Relaxed structures from a DFT study of ZnEt2 adsorbed on hydroxylated rutile SnO2(110), with 4.7 terminal OH and 4.7 bridging OH per nm²

They can include metastable forms and reference structures, such as a clean host or a free molecule. Learned potentials proposed many of the starting structures, and made any amorphous part.

A slab (C4H34O108Sn48Zn), relaxed in r2SCAN+rVV10 with the first 90 atoms held:
195
Lattice="11.7086 0 0 4.0184 10.9974 0 0 0 39" pbc="T T F"
H 0.828 0.143 5.003
H 3.453 1.976 5.006
H 6.062 3.806 5
H 8.692 5.643 5.003
H 11.317 7.475 5.007
H 13.927 9.304 5.001
O 2.922 1.295 5.444
O 5.537 3.125 5.444
O 8.164 4.962 5.444
O 10.786 6.794 5.445
O 13.402 8.622 5.445
O 4.319 10.459 5.444
H 6.565 1.755 5.693
H 9.187 3.588 5.692
H 11.807 5.422 5.694
H 2.718 7.256 5.695
H 5.341 9.089 5.694
H 7.963 10.921 5.693
O 7.095 1.01 6.107
O 9.716 2.843 6.107
O 12.337 4.676 6.109
O 3.249 6.51 6.108
O 5.871 8.343 6.108
O 8.492 10.176 6.108
O 9.669 0.12 7.24
O 12.29 1.953 7.241
O 3.202 3.786 7.242
O 5.824 5.619 7.24
O 8.445 7.452 7.241
O 11.066 9.284 7.242
Sn 2.659 1.777 7.392
Sn 5.279 3.61 7.392
Sn 7.901 5.443 7.391
Sn 10.522 7.275 7.392
Sn 13.143 9.109 7.392
Sn 4.056 10.942 7.392
Sn 8.5 1.793 7.465
Sn 11.122 3.626 7.466
Sn 2.034 5.459 7.466
Sn 4.655 7.292 7.465
Sn 7.277 9.125 7.465
Sn 9.898 10.958 7.466
O 4.719 1.633 7.638
O 7.339 3.466 7.635
O 9.961 5.299 7.638
O 12.582 7.132 7.638
O 3.494 8.965 7.635
O 6.116 10.798 7.637
O 7.262 0.776 8.745
O 9.883 2.609 8.745
O 12.504 4.442 8.746
O 3.417 6.274 8.745
O 6.038 8.107 8.745
O 8.659 9.94 8.746
O 11.658 0.071 9.449
O 2.571 1.904 9.449
O 5.192 3.738 9.449
O 7.813 5.571 9.449
O 10.434 7.403 9.45
O 13.056 9.236 9.45
Sn 1.314 0.911 10.747
O 5.114 1.058 10.712
Sn 3.936 2.744 10.747
O 7.735 2.891 10.712
Sn 6.556 4.577 10.747
O 10.356 4.724 10.713
Sn 9.178 6.41 10.747
O 12.977 6.557 10.713
Sn 11.799 8.243 10.747
O 3.89 8.39 10.713
Sn 14.42 10.076 10.748
O 6.511 10.223 10.714
Sn 7.173 0.904 10.802
Sn 9.794 2.737 10.802
Sn 12.415 4.57 10.802
Sn 3.328 6.403 10.802
Sn 5.949 8.236 10.802
Sn 8.57 10.069 10.803
O 9.226 0.759 10.857
O 11.847 2.592 10.857
O 2.76 4.425 10.857
O 5.381 6.258 10.858
O 8.002 8.091 10.858
O 10.623 9.924 10.857
O 2.657 1.782 12.054
O 5.278 3.615 12.054
O 7.899 5.448 12.054
O 10.52 7.28 12.055
O 13.141 9.114 12.055
O 4.054 10.947 12.054
O 7.128 0.975 12.854
O 9.759 2.809 12.865
O 12.361 4.628 12.866
O 3.275 6.466 12.857
O 5.905 8.307 12.86
O 8.519 10.136 12.859
Sn 5.843 0.01 14.137
Sn 11.698 0.013 14.101
O 9.645 0.163 14.1
Sn 2.611 1.844 14.099
Sn 8.476 1.851 14.137
O 12.263 1.993 14.118
Sn 5.234 3.682 14.098
O 3.179 3.825 14.113
Sn 7.852 5.514 14.101
O 5.798 5.664 14.093
Sn 4.622 7.344 14.131
Sn 10.475 7.343 14.098
O 8.416 7.497 14.101
Sn 13.096 9.179 14.097
O 11.038 9.328 14.102
O 4.672 1.696 14.238
O 7.291 3.53 14.241
Sn 11.086 3.676 14.185
O 9.906 5.36 14.237
Sn 13.703 5.503 14.151
O 12.534 7.195 14.238
O 3.446 9.025 14.233
Sn 7.245 9.176 14.152
O 6.064 10.855 14.238
O 7.202 0.871 15.455
O 9.8 2.684 15.513
O 12.45 4.531 15.497
O 3.379 6.359 15.467
O 5.974 8.194 15.491
O 8.584 10.047 15.493
O 11.632 0.103 16.212
O 2.553 1.918 16.202
O 5.171 3.8 16.207
O 7.753 5.638 16.209
O 10.381 7.463 16.189
O 13.027 9.297 16.196
O 10.303 4.78 17.339
Sn 3.898 2.798 17.447
O 12.948 6.623 17.363
Sn 11.77 8.274 17.442
O 3.858 8.436 17.442
Sn 7.149 0.933 17.456
Sn 1.277 0.963 17.475
O 5.091 1.126 17.451
O 7.668 2.909 17.506
Sn 6.539 4.615 17.478
Sn 12.366 4.632 17.543
Sn 3.274 6.451 17.475
Sn 9.153 6.452 17.47
Sn 5.917 8.296 17.509
Sn 8.547 10.12 17.524
Sn 14.386 10.117 17.468
O 6.48 10.281 17.519
Sn 9.759 2.803 17.564
O 11.83 2.623 17.708
O 2.736 4.46 17.686
O 10.623 9.952 17.669
O 9.187 0.788 17.795
O 7.979 8.128 17.773
O 5.353 6.286 17.856
O 2.662 1.796 18.872
O 5.245 3.643 18.873
O 7.929 5.418 18.871
O 10.556 7.256 18.854
O 13.15 9.088 18.868
O 4.043 10.937 18.885
H 8.454 4.699 19.311
H 11.095 6.513 19.257
H 13.655 8.373 19.308
H 4.521 10.218 19.342
H 3.139 1.106 19.369
H 5.709 2.969 19.4
O 9.628 3.33 19.542
O 12.149 5.121 19.51
O 3.111 6.744 19.549
O 6.643 1.036 19.648
O 5.598 8.455 19.598
O 8.56 10.517 19.585
H 5.797 0.453 19.695
H 11.569 4.459 19.916
H 2.492 6.08 19.899
H 6.416 8.728 20.031
H 9.466 2.581 20.122
H 8.742 9.706 20.075
Zn 5.01 6.617 20.22
H 8.559 0.647 20.282
C 7.55 0.601 20.696
H 11.362 10.547 20.909
H 4.199 3.857 21.35
H 6.518 4.921 21.254
C 5.652 5.462 21.649
H 7.577 2.523 21.672
C 7.379 1.477 21.914
C 4.589 4.483 22.157
H 6.363 1.406 22.305
H 6.031 6.07 22.477
H 3.733 5.006 22.591
H 8.071 1.168 22.7
H 4.979 3.814 22.932

A slab (C4H34O108Sn48Zn), relaxed in r2SCAN+rVV10 with the first 90 atoms held:
195
Lattice="11.7086 0 0 4.0184 10.9974 0 0 0 39" pbc="T T F"
H 0.828 0.143 5.003
H 3.453 1.976 5.006
H 6.062 3.806 5
H 8.692 5.643 5.003
H 11.317 7.475 5.007
H 13.927 9.304 5.001
O 2.922 1.295 5.444
O 5.537 3.125 5.444
O 8.164 4.962 5.444
O 10.786 6.794 5.445
O 13.402 8.622 5.445
O 4.319 10.459 5.444
H 6.565 1.755 5.693
H 9.187 3.588 5.692
H 11.807 5.422 5.694
H 2.718 7.256 5.695
H 5.341 9.089 5.694
H 7.963 10.921 5.693
O 7.095 1.01 6.107
O 9.716 2.843 6.107
O 12.337 4.676 6.109
O 3.249 6.51 6.108
O 5.871 8.343 6.108
O 8.492 10.176 6.108
O 9.669 0.12 7.24
O 12.29 1.953 7.241
O 3.202 3.786 7.242
O 5.824 5.619 7.24
O 8.445 7.452 7.241
O 11.066 9.284 7.242
Sn 2.659 1.777 7.392
Sn 5.279 3.61 7.392
Sn 7.901 5.443 7.391
Sn 10.522 7.275 7.392
Sn 13.143 9.109 7.392
Sn 4.056 10.942 7.392
Sn 8.5 1.793 7.465
Sn 11.122 3.626 7.466
Sn 2.034 5.459 7.466
Sn 4.655 7.292 7.465
Sn 7.277 9.125 7.465
Sn 9.898 10.958 7.466
O 4.719 1.633 7.638
O 7.339 3.466 7.635
O 9.961 5.299 7.638
O 12.582 7.132 7.638
O 3.494 8.965 7.635
O 6.116 10.798 7.637
O 7.262 0.776 8.745
O 9.883 2.609 8.745
O 12.504 4.442 8.746
O 3.417 6.274 8.745
O 6.038 8.107 8.745
O 8.659 9.94 8.746
O 11.658 0.071 9.449
O 2.571 1.904 9.449
O 5.192 3.738 9.449
O 7.813 5.571 9.449
O 10.434 7.403 9.45
O 13.056 9.236 9.45
Sn 1.314 0.911 10.747
O 5.114 1.058 10.712
Sn 3.936 2.744 10.747
O 7.735 2.891 10.712
Sn 6.556 4.577 10.747
O 10.356 4.724 10.713
Sn 9.178 6.41 10.747
O 12.977 6.557 10.713
Sn 11.799 8.243 10.747
O 3.89 8.39 10.713
Sn 14.42 10.076 10.748
O 6.511 10.223 10.714
Sn 7.173 0.904 10.802
Sn 9.794 2.737 10.802
Sn 12.415 4.57 10.802
Sn 3.328 6.403 10.802
Sn 5.949 8.236 10.802
Sn 8.57 10.069 10.803
O 9.226 0.759 10.857
O 11.847 2.592 10.857
O 2.76 4.425 10.857
O 5.381 6.258 10.858
O 8.002 8.091 10.858
O 10.623 9.924 10.857
O 2.657 1.782 12.054
O 5.278 3.615 12.054
O 7.899 5.448 12.054
O 10.52 7.28 12.055
O 13.141 9.114 12.055
O 4.054 10.947 12.054
O 7.117 0.973 12.852
O 9.749 2.813 12.852
O 12.37 4.643 12.859
O 3.282 6.473 12.861
O 5.902 8.304 12.862
O 8.518 10.135 12.86
Sn 11.697 0.017 14.095
O 9.64 0.165 14.07
Sn 2.609 1.85 14.098
Sn 8.465 1.845 14.127
O 12.263 2 14.076
Sn 5.228 3.683 14.097
O 3.175 3.829 14.078
Sn 7.852 5.516 14.095
O 5.797 5.66 14.085
Sn 10.474 7.349 14.099
O 8.421 7.496 14.086
Sn 13.094 9.181 14.098
O 11.039 9.33 14.076
Sn 5.84 0.009 14.151
O 4.668 1.697 14.219
O 7.287 3.529 14.22
Sn 11.093 3.683 14.152
O 9.911 5.363 14.217
Sn 13.71 5.512 14.158
O 12.531 7.197 14.223
Sn 4.621 7.344 14.165
O 3.441 9.029 14.217
Sn 7.242 9.177 14.165
O 6.064 10.864 14.219
O 7.21 0.867 15.458
O 9.813 2.693 15.454
O 12.447 4.527 15.485
O 3.357 6.343 15.481
O 5.987 8.187 15.479
O 8.608 10.031 15.483
O 11.607 0.144 16.168
O 2.527 1.977 16.181
O 5.144 3.793 16.186
O 7.78 5.619 16.177
O 10.399 7.464 16.183
O 13.002 9.306 16.181
O 10.297 4.782 17.346
O 3.835 8.445 17.286
O 6.474 10.289 17.318
Sn 1.283 0.95 17.442
O 5.091 1.135 17.368
O 7.691 2.946 17.409
Sn 6.518 4.634 17.437
Sn 9.14 6.469 17.442
O 12.929 6.608 17.383
Sn 14.397 10.116 17.435
Sn 7.14 0.953 17.482
Sn 3.894 2.793 17.456
Sn 9.755 2.793 17.476
Sn 12.36 4.626 17.531
Sn 3.288 6.472 17.525
Sn 5.902 8.309 17.526
Sn 11.77 8.288 17.456
Sn 8.528 10.139 17.532
O 9.205 0.798 17.711
O 11.812 2.614 17.675
O 5.361 6.296 17.676
O 7.979 8.135 17.7
O 10.608 9.964 17.696
O 2.726 4.465 17.766
O 2.68 1.745 18.834
O 5.287 3.612 18.845
O 7.902 5.437 18.831
O 10.533 7.253 18.836
O 13.171 9.089 18.834
O 4.086 10.896 18.814
H 3.21 1.002 19.24
H 4.625 10.142 19.213
H 5.796 2.888 19.268
H 8.412 4.71 19.252
H 11.026 6.523 19.281
H 13.691 8.361 19.265
O 6.95 1.315 19.536
O 9.485 3.147 19.519
O 11.901 4.871 19.517
O 3.15 7 19.496
O 5.606 8.772 19.481
O 8.316 10.624 19.502
H 10.309 3.554 19.848
H 4.991 8.113 19.841
H 6.332 0.663 19.908
H 7.809 9.934 19.954
H 12.662 4.741 20.091
H 2.974 6.251 20.074
Zn 8.48 1.886 20.736
H 13.756 10.794 20.703
H 11.52 1.579 20.924
C 9.757 0.491 21.547
C 11.095 1.12 21.819
H 5.643 2.008 21.994
H 7.456 3.774 21.981
H 11.819 0.362 22.148
H 9.258 0.077 22.42
C 7.641 2.77 22.376
H 11.041 1.873 22.609
C 6.385 2.046 22.796
H 6.59 1.018 23.105
H 8.405 2.809 23.151
H 5.906 2.544 23.648
